DFT results

SnSiGe2 [P-4m2], uniaxial ε_[001] = +3.6%, ε_⊥ = 0 / GFN1-xTB (tight binding) (remark: without LO-TO splitting) / highest optical phonon frequency at Γ: 303 cm-1
CuZnPb2O6 [R3] / MACE-MPA-0 (machine-learned potential) (remark: without LO-TO splitting) / highest optical phonon frequency at Γ: 496 cm-1
W2C (tungsten semicarbide) [Pbcn], uniaxial strain ε = +0.8% along [001] / DFT (PBEsol) (remark: without LO-TO splitting) / highest optical phonon frequency at Γ: 743 cm-1
SiSn [Pmma], ε_biax = -1.2% in the (100) plane / DFT (PBEsol) (remark: without LO-TO splitting) / highest optical phonon frequency at Γ: 406 cm-1
BaB6 (barium hexaboride) [Pm-3m], biaxially strained by +3% in the (111) plane, cell otherwise fixed / revPBE+D3(BJ) (remark: without LO-TO splitting) / highest optical phonon frequency at Γ: 1045 cm-1
MgNi4S6 [R-3] / DFT (PBEsol) (remark: without LO-TO splitting) / highest optical phonon frequency at Γ: 413 cm-1
TaV3O8 [Cmmm] / PET-OMat-S (machine-learned potential) (remark: without LO-TO splitting) / highest optical phonon frequency at Γ: 814 cm-1
BaSrHf2Pd4Bi4 [R3m] / PET-OMat-S (machine-learned potential) (remark: without LO-TO splitting) / highest optical phonon frequency at Γ: 162 cm-1
LaZrNO2 [Pmma] / MACE-MPA-0 (machine-learned potential) (remark: without LO-TO splitting) / highest optical phonon frequency at Γ: 879 cm-1
ZrPtP2Cl2 [P2/m] / MACE-MPA-0 (machine-learned potential) (remark: without LO-TO splitting) / highest optical phonon frequency at Γ: 349 cm-1
InSc3Al2N6 [Cm] / PET-MAD-S 1.6 (machine-learned potential) (remark: without LO-TO splitting) / highest optical phonon frequency at Γ: 726 cm-1
CdHgS2 [Pmn21] / PBEsol+D3 (remark: without LO-TO splitting) / highest optical phonon frequency at Γ: 310 cm-1